According to PBEsol, NiCo2S4 (Fd-3m) has a calculated energy band gap of 0.00 eV. As measured, it has a band gap of 0 eV (spinel, metallic, no gap). According to PBE0@PBE, a 2D sheet of Sb2SeTe2 has a calculated energy band gap of 1.48 eV. At the PBE0@PBE level, Pb4S2SeTe (Pm) shows a calculated energy band gap of 1.22 eV. At the PBE+D3(BJ) level, BiSbO4 (P21/c) (-4.5% biaxial strain in the (001) plane) shows a calculated energy band gap of 1.60 eV. At the r2SCAN level, a sheet of Nb2MoReSeS7 (+3% biaxial strain in its plane) shows a calculated energy band gap of 0.00 eV. According to HSE06@PBE, NaAgGa2S4 (C2/m) (at 1 GPa) has a calculated energy band gap of 1.90 eV. At the HSE06@PBE level, CsPbBr3 (Amm2) (+1.2% uniaxial strain along [010]) shows a calculated energy band gap of 2.34 eV. According to PBEsol, pyrochlore Ti2Lu2O7 (-2% biaxial strain in the (001) plane) has a calculated energy band gap of 2.37 eV.